Simulation summary

crystal & space group & method & atomic volume [Å³/atom] \\
\hline
InGaAlVAs4 & Pm & DFT-PBEsol & 23.9 \\